{"compound": "H interstitial in 3:1:2 (In:Sn:Zn) amorphous In-Sn-Zn oxide", "method": "HSE06 (relaxed in HSE06)", "remark": "a learned potential made the glass; not checked against measurements; the RPA puts such levels lower in energy", "site-to-site standard deviation of the charge transition level ε(+1/-1) with the -1 state restricted to the hydride [eV]": 0.18}
{"compound": "an O vacancy in amorphous In-W-Zn oxide (In:W:Zn = 3:1:2)", "method": "DFT-HSE06", "remark": "a learned potential made the glass; not checked against measurements; the RPA puts such levels lower in energy; single trapped electrons weren't searched, and may be lower in hybrids; some of its traps are shallow in r2SCAN, and may ionise in a larger cell; at some sites another trap is over 1 eV lower", "σ of ε(+2/0) over sites [eV]": 0.37, "site-to-site variation (standard deviation) of the +2/0 level, after any energetically favourable hop at each charge [eV]": 0.27}
{"compound": "a-In-Hf-O (In:Hf = 5:1) containing an H_i defect", "method": "HSE06 (relaxed in HSE06)", "remark": "a learned potential made the glass; not checked against measurements; the RPA puts such levels lower in energy; some of its traps are shallow in r2SCAN, and may ionise in a larger cell", "σ of ε(+1/-1) over sites [eV]": 0.25, "site-to-site variation (standard deviation) of the +1/-1 level, after any energetically favourable hop at each charge [eV]": 0.23}